Calculated properties

r²SCAN+rVV10 predicts that C<sub>15</sub>H<sub>15</sub>NO<sub>3</sub>S (space group P-1) has an energy offset between the first and second valence bands of 0.00 eV.

r2SCAN predicts that LiRa<sub>2</sub>ReO<sub>6</sub> (space group Fm-3m) has an energy offset between the first and second valence bands of 0.00 eV.

r2SCAN gives AgGe2BO6 (space group C2/c) an energy offset between the first and second valence bands of 0.00 eV.

r²SCAN+rVV10 predicts that CuGaTeSe (space group I212121) has an energy offset between the first and second valence bands of 0.00 eV.